Computed values

Heusler Rh2MnSn in Fm-3m, cubic was studied in r2SCAN, where its saturation magnetization equals 0.96 T, its abs(P(EF)) equals 64 % and its lowest energy among non-FM spin configurations, referenced to FM equals 60 meV per magnetic atom. When Rh2MnSn (Fm-3m) is measured, the saturation moment per atom is 0.775 μB (L2_1).
Within r2SCAN, Mn3ZnN antiperovskite (remark: the magnetic order is undecided) is found to have a saturation magnetization of 0.00 T, an abs(P(EF)) of 0.00 % and a lowest energy among non-FM spin configurations, referenced to FM of -1 meV per magnetic atom.
IrVO5 in Pnma was studied in r²SCAN+U, where its saturation magnetization equals 0.00 T, its abs(P(EF)) equals 0.00 % and its lowest energy among non-FM spin configurations, referenced to FM equals -13 meV per magnetic atom.
Within r²SCAN+U, NiSO4 (nickel sulphate) in Cmcm, orthorhombic is found to have a saturation magnetization of 0.00 T and a lowest energy among non-FM spin configurations, referenced to FM of -10 meV per magnetic atom.
Within r2SCAN, Ca2FeN2 in C2/m, monoclinic is found to have a saturation magnetization of 0.00 T and a lowest energy among non-FM spin configurations, referenced to FM of -344 meV per magnetic atom.
Within r2SCAN, Sr2CrTaO6 in Fm-3m, cubic is found to have a saturation magnetization of 0.00 T.
Cr2SiO4 (chromous orthosilicate) in Fddd, orthorhombic was studied in r²SCAN+U, where its saturation magnetization equals 0.00 T.